compound; space group; system; theory; remark; result
diamond cubic Si; Fd-3m; O on Si's site, neutral, O relaxed off the site, like an interstitial beside a vacancy; HSE06 (partly with r2SCAN force constants) + T-matrix and Boltzmann transport; "the same calculation in r2SCAN missed its lab check; from a small supercell, whose images affect the defect strongly"; "κ_lat(300 K) at a defect concentration of 1×10¹⁷ cm⁻³ 172 W m⁻¹ K⁻¹; phononic thermal conductivity at room temperature with 1 × 10¹⁸ defects per cubic centimeter 162 W m⁻¹ K⁻¹; κph (T = 300 K, n_def = 1 × 10¹⁹ cm⁻³) 121 W m⁻¹ K⁻¹; phononic thermal conductivity at room temperature with 1 × 10²⁰ defects per cubic centimeter 52.7 W m⁻¹ K⁻¹"
zinc-blende Ge0.5Si0.5; -; substitutional calcium impurity at the silicon site (Ca_Si), ordered model, charge -2, Ca relaxed off the site, no free-carrier scattering; r2SCAN + T-matrix and Boltzmann transport; "this method missed its lab check on dopants that give free carriers; rough, as it's largely extrapolated to long waves; the real, disordered material conducts heat much less well"; kL (300 K, defect conc. 1e21 cm⁻³) 10.7 W m⁻¹ K⁻¹
4H-SiC; P63mc; In on C's site, 4H polytype, hexagonal (h) C site, charge -1, no free-carrier scattering, 1e20 defects/cm³, averaged over directions; r2SCAN + T-matrix and Boltzmann transport; "this method missed its lab check on dopants that give free carriers; the defect's scattering is probably a little low"; "κph at room temperature for a 20 nm phonon-boundary scattering length 23.1 W m⁻¹ K⁻¹; κph at room temperature for a 100 nm phonon-boundary scattering length 46.4 W m⁻¹ K⁻¹; κph at room temperature for a 1000 nm phonon-boundary scattering length 73.4 W m⁻¹ K⁻¹"
wurtzite gallium(III) nitride; #186; substitutional phosphorus impurity at the gallium site (P_Ga), charge +2, no free-carrier scattering, 1e20 defects/cm³, averaged over directions; HSE06 (partly with r2SCAN force constants) + T-matrix and Boltzmann transport; "the same calculation in r2SCAN missed its lab check on dopants that give free carriers; the defect's scattering is probably a little low"; "κph at room temperature for a 20 nm phonon-boundary scattering length 16.3 W m⁻¹ K⁻¹; κph at room temperature for a 100 nm phonon-boundary scattering length 36.6 W m⁻¹ K⁻¹; κph at room temperature for a 1000 nm phonon-boundary scattering length 78.0 W m⁻¹ K⁻¹"
β-trisilicon tetranitride; -; substitutional carbon impurity at the nitrogen site (C_N), 2c (on the threefold axis) N site, neutral, 1 unpaired electron, 1e20 defects/cm³; PBEsol (partly with r2SCAN force constants) + T-matrix and Boltzmann transport; "the same calculation in r2SCAN missed its lab check; leaves out scattering by the defect's spin or reorientation; this method makes the pure crystal's conductivity far too high"; "in-plane (⊥ c) lattice thermal conductivity at room temperature 100 W m⁻¹ K⁻¹; c-axis lattice thermal conductivity κL at room temperature 223 W m⁻¹ K⁻¹"
zinc-blende GaAs; F-43m; Mo on Ga's site, charge -1, no free-carrier scattering, 1e20 defects/cm³; r2SCAN + T-matrix and Boltzmann transport; "this method missed its lab check on dopants that give free carriers; the defect's scattering is probably a little low; the change in the bonds probably reaches beyond the atoms calculated"; "κph at room temperature for a 20 nm phonon-boundary scattering length 6.50 W m⁻¹ K⁻¹; κph at room temperature for a 100 nm phonon-boundary scattering length 14.1 W m⁻¹ K⁻¹; κph at room temperature for a 1000 nm phonon-boundary scattering length 25.9 W m⁻¹ K⁻¹"
IGZO; #160; substitutional scandium impurity at the zinc site (Sc_Zn), ordered model, charge +1, no free-carrier scattering, averaged over directions; PBEsol (partly with r2SCAN force constants) + T-matrix and Boltzmann transport; "the same calculation in r2SCAN missed its lab check on dopants that give free carriers; the defect's scattering is probably a little low; the real, disordered material conducts heat much less well"; "κ_lat(300 K) at a defect concentration of 1×10¹⁷ cm⁻³ 23.2 W m⁻¹ K⁻¹; phononic thermal conductivity at room temperature with 1 × 10¹⁸ defects per cubic centimeter 23.2 W m⁻¹ K⁻¹; κph (T = 300 K, n_def = 1 × 10¹⁹ cm⁻³) 23.1 W m⁻¹ K⁻¹; phononic thermal conductivity at room temperature with 1 × 10²⁰ defects per cubic centimeter 22.2 W m⁻¹ K⁻¹; kL (300 K, defect conc. 1e21 cm⁻³) 17.8 W m⁻¹ K⁻¹"
cubic diamond (carbon); -; substitutional indium (In_C), charge +1, 2 unpaired electrons, no free-carrier scattering; HSE06 (partly with r2SCAN force constants) + T-matrix and Boltzmann transport; "the same calculation in r2SCAN missed its lab check on dopants that give free carriers; leaves out scattering by the defect's spin or reorientation; rough, as it's largely extrapolated to long waves; rough, as its spin state depends on the k-points"; kL (300 K, defect conc. 1e21 cm⁻³) 99.0 W m⁻¹ K⁻¹